Calculated properties

When a Si atom (bonded to 4 Si at 2.34 to 2.60 Å; 2.1 Å from the defect's centre; 7.7 Å into the Si0.5Ge0.5 from the other interface) at a Ge vacancy (charge -2; 7.8 Å into the Si0.5Ge0.5 from the interface) in a stack of coherent epitaxial Si₀.₅Ge₀.₅ film on Si(001) is calculated with r²SCAN ΔSCF on HSE06 geometries (remark: atoms' shifts narrowly missed their lab check; one small model of the interface; the frozen core made Si's shifts 12% too large in test molecules), the Si 2p BE shift vs. the same atom without the defect is -0.70 eV.

When the recoil ejection of RuO from the surface of initially bare Ru(0001), then modified (added O: 11.9 per nm²) (kick along the outward normal to the group RuO as a whole with ligands that it shared with its neighbours, which has 9 Ru-Ru, 2 Ru-O and 2 O-Ru bonds to the surface and whose Ru lies 1.20 Å below the highest atom, 0.76 nm² cell at 0 K) is calculated with r²SCAN+rVV10 on r²SCAN geometries (remark: the same calculation in r2SCAN missed its lab check on differences between elements' cohesive energies), the energy to remove a neutral RuO fragment to infinity without any relaxation is 10.61 eV.

When an O atom (bonded to 2 In and 2 Zn; 3.18 Å from the defect) at an O vacancy with one H 3.4 Å away (charge -1; as H on metal; the missing O was bonded to 3 In and 1 Zn; the metals nearest to the vacant site are In at 1.7 Å, Zn at 2.0 Å, Zn at 2.2 Å, Zn at 2.7 Å and Zn at 3.0 Å) in a-InZnO (In:Zn = 1:3) is calculated with LAK on r²SCAN geometries (remark: such values missed their lab check; a learned potential made the glass; it may ionize in a larger cell; metals trap two of the electrons, and in HSE06 such forms are almost never as stable as charge +1), the ¹⁷O quadrupolar coupling constant C_Q is 2.96 MHz.

When a single Al adatom at a close-packed step of fcc Co(100) is calculated with r²SCAN+rVV10 (remark: this method missed its lab check on barriers; the program warned about an electronic state), the Ed on the upper terrace (hop mechanism) is 0.505 eV, the saddle-point energy for hopping down the step relative to the terrace-diffusion saddle point is 0.252 eV and the Ehrlich-Schwoebel (ES) barrier, exchange mechanism, as descent saddle minus terrace saddle is 0.261 eV.

We ran HSE06 on Ca on the Al site adjacent to Y on the Al site (Ca_Al–Y_Al) in sapphire (Al₂O₃) (charge 0, spin 1/2, about C1 symmetry, nucleus: Y with 8 O at 2.07 to 3.00 Å, part of the defect, 4.13 Å from the atom with the most spin) (remark: the isotropic part lacks core polarization) and found that its smallest-magnitude principal value of the ⁸⁹Y hyperfine tensor is -7.59 MHz, its ⁸⁹Y principal hyperfine coupling constant (intermediate in magnitude) is -7.69 MHz and its ⁸⁹Y principal hyperfine coupling constant (largest in magnitude) is -20.2 MHz.

When the acetylacetonate complex Rh(acac)(CO)₂* splitting into Rh(acac)(CO)* and CO* on Rh(111) precovered to 11.4 Al per nm² (1.57 nm² cell, acac: acetylacetonate) is calculated with harmonic transition-state theory on rev-vdW-DF2 (remark: this method missed its lab check on clean surfaces' barriers; the surface itself rearranges; a bond is so stretched that an adsorbate may be little more than its pieces; it may split as it lands; the layer has a lower arrangement that the search missed; the search may have missed a lower arrangement of the layer; may be too fast, as any rise to the separated fragments isn't counted), the log10 of the rate constant of the forward reaction in s⁻¹ at 200 °C is 5.0, the log10 of the rate constant of the forward reaction in s⁻¹ at 300 °C is 6.3 and the log10 of the rate constant of the forward reaction in s⁻¹ at 400 °C is 7.2.

We ran r²SCAN+rVV10 on an unsupported ultrathin film of rutile-phase SnO₂ (P42/mnm) consisting of 6 cation planes parallel to (110) (2×1 in-plane supercell, bare slab, 2 N replacing O plus 1 O vacancy in a 43 Å² cell, dopants one cation layer below the surface) (remark: not checked against measurements) and found that its mean doping-induced bond-vector change in cation layer 1 from the dopant-side face is 0.23 Å, its mean doping-induced bond-vector change in cation layer 2 from the dopant-side face is 0.51 Å, its mean doping-induced bond-vector change in cation layer 3 from the dopant-side face is 0.05 Å, its mean doping-induced bond-vector change in cation layer 4 from the dopant-side face is 0.01 Å, its mean doping-induced bond-vector change in cation layer 5 from the dopant-side face is 0.01 Å and its mean doping-induced bond-vector change in cation layer 6 from the dopant-side face is 0.01 Å.

We ran r²SCAN+rVV10 on a near-interface O vacancy in the nitrided SiO₂/4H-SiC system on the polar (0001) and (000-1) faces (0.6 Å into the amorphous SiO2 from interface 2, the C face, (000-1), of 4H-SiC against nitrided SiO2, total charge 0, reaction: Si-C + H2 → Si-H + H-C) (remark: one path at one site in one model; may include a change elsewhere in the stack; not checked against measurements) and found that its energy of the transition state relative to the final state is 2.34 eV.

When diffusion of the pair of substitutional S and a vacancy on Al sites along the coincidence interface of Al3Sc(111) with two sheets of graphene (supercell with 3:16 surface unit cells, rotation angle 30°, in-plane strains in graphene of 1.8% and 1.8%) is calculated with RPBE+D4 (remark: the same calculation in r2SCAN missed its lab check; an idealized interface), the ΔEm ([101̄]) is 1.56 eV, the ΔEm ([1̄21̄]) is 1.56 eV, the lowest activation energy for migration along the boundary minus that in the bulk is 0.17 eV and the migration barrier in the easiest direction minus the bulk's, plus the segregation energy is -1.96 eV.

We ran RPBE on a Si dangling bond (backed by two Si and one Ge, a model of the Pb1 centre) near the interface of SiO₂ on strained Si₀.₅Ge₀.₅(001), lattice-matched in-plane to Si (1.0 Å into the Si0.5Ge0.5 from interface 1, total charge 0, reaction: Si-H → H in one of that atom's back bonds) (remark: one path at one site in one model; the end is hardly a minimum; the same calculation in HSE06 missed its lab check) and found that its energy of the transition state relative to the final state is 0.01 eV and its reaction energy is 1.76 eV.

We ran PBEsol on HSE06 geometries on Os on the Al site (Os_Al) in AlN (charge +3, spin 1, about C3v symmetry, nucleus: N with 4 Al at 1.87 to 1.98 Å, 2.91 Å from the atom with the most spin) and found that its a_iso(¹⁴N) is -0.49 MHz, its dipolar hyperfine coupling T of ¹⁴N (A∥ = A_iso + 2T) is 0.04 MHz, its quadrupolar coupling constant CQ for nitrogen-14 is 0.68 MHz and its spin-up minus spin-down electron count in the atom's Voronoi cell is -0.005 electrons.

When Si on Ga's site next to a vacancy of Ga in zinc-blende GaAs (F-43m) (charge 0, Cs symmetry, local vibrational mode: the highest of 3) is calculated with RPBE at r²SCAN's lattice (remark: the ground state's spin is unsure), the harmonic wavenumber for a supercell of 64 lattice sites with single-k-point sampling is 378 cm⁻¹.

When Bi on the Ga site (Bi_Ga) in beta-Ga₂O₃ (C2/m) (octahedral Ga site, neutral charge state, directionally averaged) is calculated with PBEsol (partly with r²SCAN force constants) + T-matrix and Boltzmann transport (remark: the same calculation in r2SCAN missed its lab check), the κL at 300 K with 1 × 10¹⁷ defects/cm³ is 16.9 W/(m·K), the lattice thermal conductivity at 300 K for a defect concentration of 1 × 10¹⁸ cm⁻³ is 16.8 W/(m·K), the lattice heat conductivity for 1 × 10¹⁹ defects per cubic centimeter at 300 K is 15.6 W/(m·K), the κL at 300 K with 1 × 10²⁰ defects/cm³ is 11.0 W/(m·K) and the lattice thermal conductivity at 300 K for a defect concentration of 1 × 10²¹ cm⁻³ is 5.01 W/(m·K).

When HfO₂ in the antipolar Pbca structure, dual-substituted on the cation sublattice with 3.12% Ca and 3.12% W (zero stress, one Hf₃₀CaWO₆₄ special quasirandom structure (SQS)) is calculated with r²SCAN+rVV10, the volume per cation site is 32.94 Å3.

When an Os adatom on Ti(0001) is calculated with r²SCAN+rVV10 (remark: this method missed its lab check on metal adatoms), the adsorption energy relative to the free atom (negative = bound) is -7.755 eV.

When Sn on Si's site next to Zr on Si's site in α-quartz SiO2 (P3221) (in its lowest form at each charge) is calculated with DD-r²SCAN (remark: the pair may not be bound; not checked against measurements), the lowest principal elastic dipole moment at charge 0 (positive sign: defect expands the lattice) is 4.1 eV, the middle principal value of the elastic dipole tensor Pij at q = 0 (positive = expands the crystal) is 5.6 eV and the highest principal component of the elastic dipole tensor, P_max (charge state 0, positive for expansion of the host) is 14.3 eV.

When the reaction MoO2F2* → MoO2F* + F* on Mo(110) precovered with 10.7 O per nm² (1.12 nm² cell) is calculated with optB88-vdW//rev-vdW-DF2 (remark: the same calculation in rev-vdW-DF2 missed its lab check on clean surfaces' barriers; the layer rearranges into a higher form than its reference, and a lower one may exist; the layer has a lower arrangement that the search missed), the reaction barrier measured from the adsorbed reactant is 0.22 eV.

When polar orthorhombic ZrO₂ (space group Pca2_1) with 6.25% of the cations replaced by Sc and 3.12% of the anions replaced by Cl (zero stress, one Zr₃₀Sc₂O₆₂Cl₂ special quasirandom structure (SQS)) is calculated with GGA-PBEsol, the mean static k value at fixed strain is 27.0, the static dielectric tensor component ε11 at fixed strain, with 1 along the long axis a is 23.4, the ε22(0), electronic plus ionic, at fixed strain is 28.7 and the static dielectric constant parallel to the polarization axis c at constant strain is 29.0.

We ran LDA on polar Pca2₁ HfO₂ containing Be on 3.12% of cation sites together with compensating O-site vacancies on 1.56% of O sites (biaxially strained (0%) (111) film, single Hf₃₁BeO₆₃ SQS, coherent polarization reversal by exchange of the polar and nonpolar spacer layers) (remark: not checked against measurements) and found that its energy of the switched state referenced to the as-built state, dopants staying on the same sites is -4.3 meV per formula unit and its Ps = ΔP/2 along the c axis is 50.5 μC cm⁻².

When the aqueous oxidation of the Si-H bond of Si(OSiH3)2(SiH3)-H (a cluster model of silicon's native oxide) by H2O2 with HF (3 further explicit waters, etchant at 1 mol/L, its parts already together, an alternative to the lowest path found, one-step oxidation) is calculated with LC-ωPBE-D3(BJ)/SMD//B3LYP-D4 (remark: this method missed its lab check), the ΔG‡ at 25 °C (maximum rise in G from the reactants or any prior minimum) is 172.1 kJ/mol.

When Ga on the Zr site adjacent to an O vacancy defect (Ga_Zr–Vac_O) in monoclinic ZrO₂ (P2₁/c) (most stable configuration of each charge state) is calculated with HSE06 (remark: not checked against measurements), the (2+/+) double donor level above the valence band is 0.48 eV, the pressure coefficient of the energy separation from the VBM up to the (+2/+1) level is -11 meV/GPa and the ∂(E_CBM − ε(+2/+1))/∂P is 8 meV/GPa.

We ran DD-PBE0 on r²SCAN geometries on an extra Y atom in amorphous Ta3N5 (charge +3, Fermi level at mid-gap, mean over cells' lowest sites) (remark: not checked against measurements; a learned potential made the glass) and found that its solution energy relative to a free Y atom is -10.15 eV.

When the gas-phase dissociative ionization e⁻ + Sn(hmds)(OH) → Sn(OH) + hmds⁺ (rearranged) + 2 e⁻ (hmds: bis(trimethylsilyl)amido) is calculated with B2GP-PLYP-D3(BJ)//ωB97X-D3(BJ) (remark: not checked against measurements), the thermochemical onset at 0 K is 9.24 eV.

We ran PBE0-D3(BJ) on r²SCAN+rVV10 geometries on the reaction Si-O + NH3 → Si-NH2 + H-O of one molecule with one Si-O bond in Hf₂Si₂O₅N₂ (amorphous) (lowest among the bonds of this kind examined) (remark: barely checked against measurements; a learned potential made the glass; probably about 0.2 eV too low, to judge by coupled cluster on molecules; the search is unsure in glasses with a metal) and found that its ETS (vs. free gas + empty glass) is 0.43 eV.